cubic ZnS (F-43m) with Br on 6.25% of the S sites (1.6×10²¹ cm⁻³), periodic array of neutral dopants, at the undoped r2SCAN lattice, no spin-orbit coupling by TASK on r2SCAN geometries (remark: not checked against measurements; the sampled k-points may miss some valleys) => Fermi level above the conduction band edge (undoped host with as many electrons in jellium) 0.990 eV
cubic SrTiO₃ (Pm-3m) with a 3.7% La fraction on the Sr sublattice (6.2×10²⁰ cm⁻³), neutral dopants in a periodic supercell, undoped r2SCAN lattice parameters, without SOC by TASK on r2SCAN geometries (remark: not checked against measurements; forms that distort the whole host were lower) => Fermi level above the conduction band edge 0.102 eV
GaAlAs2 (P-4m2) with Si on 12.5% of the Al sites (1.4×10²¹ cm⁻³), ordered alloy, periodic array of neutral dopants, at the undoped r2SCAN lattice, no spin-orbit coupling by HSE06 on r2SCAN geometries (remark: not checked against measurements) => Fermi level above the conduction band edge (undoped host with as many electrons in rigid bands) 0.515 eV, density of states at the Fermi level (undoped host with as many electrons in rigid bands) 7e+21 per eV per cm³
AlP (F-43m) with Sn on 6.25% of the Al sites (1.5×10²¹ cm⁻³), periodic array of neutral dopants, at the undoped r2SCAN lattice, no spin-orbit coupling by HSE06 on r2SCAN geometries (remark: not checked against measurements; the Fermi level is uncertain) => Fermi level above the conduction band edge 0.496 eV
bulk BAs (F-43m) in which Si substitutes for 6.25% of the B (N_Si = 2.3×10²¹ cm⁻³), neutral dopants in a periodic supercell, undoped r2SCAN lattice parameters, without SOC by r²SCAN (remark: not checked against measurements) => Fermi level above the conduction band edge (undoped host with as many electrons in jellium) 0.442 eV
lanthanum-doped cubic SrTiO₃ (space group Pm-3m), 6.25% Sr-site substitution, 1.0×10²¹ cm⁻³, neutral dopants in a periodic supercell, undoped r2SCAN lattice parameters, without SOC by r²SCAN (remark: not checked against measurements; forms that distort the whole host were lower) => Fermi level above the conduction band edge 0.151 eV
GaAlAs2 (P-4m2) with Si on 12.5% of the Ga sites (1.4×10²¹ cm⁻³), ordered alloy, periodic array of neutral dopants, at the undoped r2SCAN lattice, no spin-orbit coupling by TASK on r2SCAN geometries (remark: not checked against measurements) => Fermi level above the conduction band edge (undoped host with as many electrons in rigid bands) 0.586 eV, density of states at the Fermi level (undoped host with as many electrons in rigid bands) 6.9e+21 per eV per cm³
hydrogen-doped α-Ga₂O₃ (R-3c), 2.08% O-site substitution, 1.3×10²¹ cm⁻³, neutral dopants in a periodic supercell, undoped r2SCAN lattice parameters, without SOC by r²SCAN (remark: not checked against measurements) => Fermi level above the conduction band edge (undoped host with as many electrons in rigid bands) 1.280 eV, density of states at the Fermi level (undoped host with as many electrons in rigid bands) 2e+21 per eV per cm³
bulk ZnSe (F-43m) in which Br substitutes for 6.25% of the Se (N_Br = 1.4×10²¹ cm⁻³), neutral dopants in a periodic supercell, undoped r2SCAN lattice parameters, without SOC by TASK on r2SCAN geometries (remark: not checked against measurements) => Fermi level above the conduction band edge (undoped host with as many electrons in rigid bands) 1.207 eV, density of states at the Fermi level (undoped host with as many electrons in rigid bands) 6.3e+21 per eV per cm³
Zn2SnO4 (P4122) with In on 6.25% of the Zn sites (1.5×10²¹ cm⁻³), periodic array of neutral dopants, site beside 6 O, at the undoped r2SCAN lattice, site symmetry 2, no spin-orbit coupling by HSE06 on r2SCAN geometries (remark: not checked against measurements; another form is close in energy, and other methods may prefer it) => Fermi level above the conduction band edge (undoped host with as many electrons in rigid bands) 1.385 eV, density of states at the Fermi level (undoped host with as many electrons in rigid bands) 2.2e+21 per eV per cm³
tantalum-doped cubic SrTiO₃ (space group Pm-3m), 6.25% Ti-site substitution, 1.0×10²¹ cm⁻³, neutral dopants in a periodic supercell, undoped r2SCAN lattice parameters, without SOC by HSE06 on r2SCAN geometries (remark: not checked against measurements; forms that distort the whole host were lower) => Fermi level above the conduction band edge 0.182 eV
GaAlAs₂ in the P-4m2 structure with 3.12% substitution of As by Se (6.8×10²⁰ cm⁻³), chemically ordered alloy, periodic neutral impurities, r2SCAN lattice of the undoped host, spin-orbit coupling neglected by r²SCAN (remark: not checked against measurements; the sampled k-points may miss some valleys) => Fermi level above the conduction band edge 0.451 eV
Al-doped ZnSe (F-43m, 6.9×10²⁰ cm⁻³, 3.12% of Zn sites substituted), neutral dopants in a periodic supercell, undoped r2SCAN lattice parameters, without SOC by r²SCAN (remark: not checked against measurements; the sampled k-points may miss some valleys) => Fermi level above the conduction band edge 1.154 eV
Te-doped AlSb (F-43m, 5.4×10²⁰ cm⁻³, 3.12% of Sb sites substituted), periodic doping, neutral charge state, lattice vectors held at pristine r2SCAN+rVV10 values, SOC off by HSE06 on r2SCAN geometries (remark: not checked against measurements; the sampled k-points may miss some valleys) => Fermi level above the conduction band edge (undoped host with as many electrons in jellium) 0.188 eV
rutile GeO2 (P42/mnm) with F on 2.08% of the O sites (1.5×10²¹ cm⁻³), periodic array of neutral dopants, at the undoped r2SCAN lattice, no spin-orbit coupling by TASK on r2SCAN geometries (remark: not checked against measurements) => Fermi level above the conduction band edge 1.189 eV
Ge-doped BAs (F-43m, 5.7×10²⁰ cm⁻³, 1.56% of B sites substituted), neutral dopants in a periodic supercell, undoped r2SCAN lattice parameters, without SOC by TASK on r2SCAN geometries (remark: not checked against measurements) => Fermi level above the conduction band edge 0.164 eV
Si₃Ge (P-4m2) doped with 3.8×10²⁰ cm⁻³ phosphorus (1.04% of the Si sites), ordered alloy, periodic array of neutral dopants, site next to 4 Si, undoped r2SCAN lattice, site symmetry -42m, no SOC by r²SCAN (remark: not checked against measurements; another form is close in energy, and other methods may prefer it; the sampled k-points may miss some valleys) => Fermi level above the conduction band edge (undoped host with as many electrons in jellium) 0.298 eV
bulk AlAs (F-43m) in which Si substitutes for 6.25% of the Al (N_Si = 1.4×10²¹ cm⁻³), neutral dopants in a periodic supercell, undoped r2SCAN lattice parameters, without SOC by TASK on r2SCAN geometries (remark: not checked against measurements; the Fermi level is uncertain) => Fermi level above the conduction band edge 0.428 eV
MgZnO2 (Pmc21) with Ga on 6.25% of the Zn sites (1.3×10²¹ cm⁻³), ordered alloy, periodic array of neutral dopants, at the undoped r2SCAN lattice, no spin-orbit coupling by TASK on r2SCAN geometries (remark: not checked against measurements) => Fermi level above the conduction band edge (undoped host with as many electrons in rigid bands) 1.021 eV, density of states at the Fermi level (undoped host with as many electrons in rigid bands) 2.3e+21 per eV per cm³
titanium-doped In₂O₃ (Ia-3) containing 4.8×10²⁰ cm⁻³ of substitutional Ti_In (1.56% of that sublattice), charge-neutral periodic doping, site bonded to 6 oxygen atoms, cell fixed to the undoped r2SCAN lattice, dopant site symmetry 2, no spin-orbit interaction by TASK on r2SCAN geometries (remark: not checked against measurements; another form is close in energy, and other methods may prefer it) => Fermi level above the conduction band edge (undoped host with as many electrons in jellium) 0.761 eV
bulk BP (F-43m) in which S substitutes for 6.25% of the P (N_S = 2.7×10²¹ cm⁻³), neutral dopants in a periodic supercell, undoped r2SCAN lattice parameters, without SOC by HSE06 on r2SCAN geometries (remark: not checked against measurements) => Fermi level above the conduction band edge 0.463 eV
Sn-doped GaP (F-43m, 7.7×10²⁰ cm⁻³, 3.12% of Ga sites substituted), neutral dopants in a periodic supercell, undoped r2SCAN lattice parameters, without SOC by HSE06 on r2SCAN geometries (remark: not checked against measurements) => Fermi level above the conduction band edge (undoped host with as many electrons in rigid bands) 0.228 eV, density of states at the Fermi level (undoped host with as many electrons in rigid bands) 5.3e+21 per eV per cm³
selenium-doped cubic BN (space group F-43m), 1.56% N-site substitution, 1.3×10²¹ cm⁻³, neutral dopants in a periodic supercell, undoped r2SCAN lattice parameters, without SOC by HSE06 on r2SCAN geometries (remark: not checked against measurements) => Fermi level above the conduction band edge 0.468 eV